* rhombohedral SrB2S4 [R-3, no. 148], under biaxial strain of +3% in the (0001) plane, other dimensions fixed: r2SCAN meta-GGA (remark: doubtful) me* 1.43 mₑ
* cubic ReW3O12 [Im-3m, no. 229], at the lattice parameters of U3ReO12: HSE06 hybrid DFT density of electronic states g(E) within roughly 0.4 eV on either side of the Fermi level 0.146 states/eV per atom